Calculated properties

Crystal & Space group & Case & Functional & Separation of the gallium–nitrogen neighbours most extended by the load at 17.5% applied tensile strain [Å] \\
\hline
GaN & P63mc, No. 186 & ordered Al-for-Ga substitution (1 per 4 Ga sites), wurtzite structure, neutral Ga3AlN4 cell of symmetry P3m1, Al fills whole (0001) planes, in tension along [0001], other stresses relaxed & r2SCAN & 2.468 \\